DFT results

With PBEsol, we obtain for IrAuS4 (P2/m) an E_form of -0.3 eV/atom.
With SevenNet-0 (machine-learned potential), we obtain for UCuBi2 (P4/nmm) (remark: not the ground state) an elastic tensor component C44 of 16.34 GPa, a Poisson's ratio νH in the Hill approximation of 0.401, an isotropic aggregate VP of 2.637 km/s, a transverse wave speed cT in a polycrystalline solid of 1.071 km/s and a ΘD (elastic) of 124.8 K.
With PBEsol+DMFT, we obtain for TiNiPb (Cmcm) a highest long-lived on-site d-electron moment in the paramagnetic (PM) phase of 0.312 μB, a largest equal-time local magnetic moment of any d shell of 1.698 μB and a quasiparticle mass enhancement factor m*/mb of 1.368.
Calculations on Cs2ZnSi (Cmcm) (-2% biaxial strain in the (001) plane) with r2SCAN yield a calculated Eg of 0.9 eV.
Calculations on VNi7Ge2 (I4/mmm) with HSE06 yield a calculated Eg of 0.0 eV.
Calculations on Mn2N (P63/mmc) with TM (remark: doubtful: the cell isn't fully relaxed) yield an E_form of -0.3 eV/atom.
Calculations on La2NSeF (C2/m) with PET-MAD-S 1.6 (machine-learned potential) yield an E_form of -2.7 eV/atom.
Calculations on Fe3Pt12Cu (P4/mmm) with r2SCAN (remark: not the ground state) yield a ρ_calc of 18.27 g/cc, an average distance from each atom to its closest neighbor of 2.722 Å, a lattice constant a of 3.889 Å, a c of 15.46 Å and a mean bond length between the Fe site and its 12 nearest neighbours of 2.744 Å.
Calculations on Ce2S2Te (P-3m1) (in the Lu2S2Te lattice) with PBEsol yield an average distance from each atom to its closest neighbor of 2.746 Å and a mean bond length between the Ce site and its 4 nearest neighbours of 2.680 Å.
Calculations on Bi3Sb2Se (Immm) with PBEsol yield a min. optical phonon freq. at Γ (imag. as negative) of -34.02 cm-1.
Calculations on Zn2PbSe4 (I-4) (in the Zn2SnSe4 lattice) with evGW@r²SCAN yield a calculated direct band gap of 0.893 eV.
With ωB97X, we obtain for NaBiPb2O6 (C2/m) a calculated Eg of 5.8 eV.
With PET-MAD-S 1.6+D3(BJ) (machine-learned potential), we obtain for AgInTeS (I212121) (+2% strain applied along the [100] axis) a volume per atom of 28 Å^3/atom.
With PET-OMat-S (machine-learned potential), we obtain for MnFe14Co (Cmmm) (+1% uniaxial strain along [100], other dimensions held) an energy difference ΔE with respect to the unstrained lattice of 0.790 meV atom⁻¹ and a uniaxial stress σ (positive in tension) of 2.203 GPa.
Calculations on SrMg5 (P6/mmm) with vdW-DF3-opt2 yield a volume per atom of 27 Å^3/atom.
With TM, we obtain for AlHfTaO6 (P42nm) a calculated Eg of 2.9 eV.